First-principles data

Formula, Symmetry, System, Theory, Result
MnAlSi(001) surface, P4/nmm, film 17.1 angstroms in thickness, r2SCAN meta-GGA, density of electronic states g(E) within roughly 0.2 eV on either side of the Fermi level 0.355 states/eV per atom; spin polarisation of the electronic states near the Fermi level 26.40 %; maximum local spin moment 2.367 μB
MnNi2Al3(110) surface, P4/mmm, film 4.0 angstroms in thickness, DFT (PBEsol), density of electronic states g(E) within roughly 0.2 eV on either side of the Fermi level 0.653 states/eV per atom; spin polarisation of the electronic states near the Fermi level -18.75 %; maximum local spin moment 3.103 μB
Mo2CrRuN4, P-3m1, -, HSE06 hybrid DFT, density of electronic states g(E) within roughly 0.2 eV on either side of the Fermi level 0.512 states/eV per atom
PdNiAuIn2(11-20) surface, P3m1, film 6.6 angstroms in thickness, DFT (PBEsol), density of electronic states g(E) within roughly 0.2 eV on either side of the Fermi level 0.563 states/eV per atom